When 7M-calcium pyrotantalate (geometry: r2SCAN-rVV10) is calculated with r2SCAN (remark: of the electrons alone, at long wavelengths), the RI is 2.08 and the refractive index anisotropy (Δn) is 0.0115.